First-principles data

When Y6Pt7Cu (11-20) [R-3, #148] is calculated with r²SCAN, the surface energy is 1.24 J/m2.
When the (010) surface of CsTi16Sb18 [Pmm2] is calculated with r2SCAN+rVV10, the work function is 1.53 eV.
When Mg4Ni3O8 (101) [Cmmm, #65] is calculated with r²SCAN, the surface energy is 1.11 J/m2.
We ran r²SCAN on Cr8Mn4Si23 [C2] and found that its density is 5.24 g/cm³ and its cohesive energy is 4.46 eV/atom.
When Sr2HfO4 [Pbam, #55] is calculated with HSE, the computed band gap is 5.03 eV.
We ran r²SCAN on Ta2Ni3Pd3 [P4mm, #99] and found that its volume is 13.7 Å³/atom.
When spinel-type lithium orthomolybdate is calculated with HSE, the computed least direct gap is 5.49 eV.
When LiSr3NbO6 [R-3c, #167] is calculated with GGA-PBEsol, the bulk modulus is 100 GPa.
We ran HSE on SrCe2O4 [R-3m, #166] and found that its computed band gap is 2.62 eV.
When α-gallium sesquioxide is calculated with derived from HSE06, and from the study of self-trapping (r2SCAN, with the carrier's self-interaction removed), with any spin-orbit correction, the computed band gap, with any spin-orbit shift, less the depth of the self-trapped hole's level is 2.84 eV.
When Pb2GeO6 [Pbcn] is calculated with HSE, the computed least direct gap is 0.99 eV.
When KCuHfSe3 (010) [Cmcm, #63] is calculated with r²SCAN, the ionization energy is 1.94 eV.